Computed values

Calculations on the (001) surface of KCN [Pmmn] (5.3 Å film) with MVS yield an ionization potential of 6.64 eV.
Calculations on the (010) surface of Na3LiWO5 [P-1] (11.4 Å film) with DFT (r2SCAN) yield an ionization potential of 4.60 eV.
Calculations on the (100) surface of ordered ZnS0.2Te0.8 [Imm2] (8.4 Å film) with DFT (r2SCAN) yield an ionization potential of 5.61 eV.
Calculations on a two-dimensional (2D) nanosheet of ZrICl [C2/m] (1 layer) with revTPSS yield an ionization potential of 4.16 eV.
With WC, we obtain for the (010) surface of GaNbO4 [P2/c] (16.7 Å film) an ionization potential of 7.37 eV.
With DFT (LDA), we obtain for the (001) surface of K2NiF4-type Ca2SiO4 [I4/mmm] (11.6 Å film) an ionization potential of 4.35 eV.
Calculations on the (100) surface of MgZn2S2Te [Imm2] (8.0 Å film) with r²SCAN+D4 yield an ionization potential of 5.46 eV.
Calculations on the (11-20) surface of ScCuSe2 [P3m1] (7.8 Å film) with hybrid DFT (HSE06) yield an ionization potential of 5.72 eV.
With hybrid DFT (HSE06), we obtain for the (010) surface of Ga3NAsSb [Cm] (3.8 Å film) an ionization potential of 5.76 eV.
With r²SCAN+D3(BJ), we obtain for a two-dimensional (2D) nanosheet of WMo3Se4Te4 [Cm] (2 layers) (remark: doubtful) an ionization potential of 5.64 eV.
With DFT (r2SCAN), we obtain for a sheet of ZrSnSe4 an ionization potential of 6.34 eV.
With DFT (PBEsol), we obtain for the (001) surface of ZrF4 [P21/c] (11.5 Å film) an ionization potential of 9.96 eV.
With HSE06@PBE, we obtain for the (010) surface of LaCO [C2/m] (4.0 Å film) an ionization potential of 5.84 eV.
With DFT (r2SCAN), we obtain for the (010) surface of BiGaO3 [Pmc21] (17.6 Å film) an ionization potential of 5.55 eV.
With HISS, we obtain for the (11-20) surface of Pb2CdSnTe4 [R3m] (8.9 Å film) an ionization potential of 5.16 eV.
With r²SCAN+D3(BJ), we obtain for a two-dimensional (2D) nanosheet of TiMo2S5Se [Cm] (1 layer) (remark: doubtful) an ionization potential of 6.14 eV.